Formula & Space group & System & Theory & Result \\
\hline
Li2ClI & I-42d & -3% biaxial strain in the (001) plane & hybrid DFT (HSE06) & calculated band gap 5.62 eV \\
GaAlZn3CdNa2Te8 & P1 & - & DFT (r2SCAN) & transverse speed of sound in a polycrystal 1.641 km/s; elastic Debye temperature 172.4 K \\
Nb5TaS6 & P-31m & (0001) plane strained biaxially by +3% & DFT (PBEsol) & density of states within about 0.4 eV of the Fermi level 0.620 states/eV per atom; mean in-plane stress, positive in tension 8.509 GPa \\
CuYOSe & P4/nmm & - & DFT (PBEsol) & electron effective mass 0.23 m_e \\
BeLiAs & P6_3/mmc & - & hybrid DFT (HSE06) & density of states within about 0.2 eV of the Fermi level 0.049 states/eV per atom \\
Te4AsP3Se2 & Cm & - & r2SCAN+D3(BJ) & hole mass (harmonic mean over directions) 0.224 m_e; highest zone-centre vibration of the computed cell 309.7 cm⁻¹ \\
LaCoAl5 & P4/mmm & - & AM05 & density of states within about 0.2 eV of the Fermi level 0.282 states/eV per atom \\
LuYO3 & P21/m & - & DFT-LDA & volume 15.4 Å³/atom \\